{"formula": "monoclinic HfO2", "sg": "P21/c, monoclinic", "case": "complex formed by an O monovacancy and a H interstitial defect, on the O site with 3 Hf neighbours at a mean 2.08 Å, net spin 0 μB at charge +1 and 1 μB at charge 0", "xc": "HSE06 + one-dimensional multiphonon theory", "remark": "one charge is never the lowest (negative U); from an extrapolated curve; other routes probably dominate; such values missed their lab check badly, and real capture can be far faster", "direct NMP electron capture cross section, 450 K, charge state +1 [cm²]": 7.1e-15}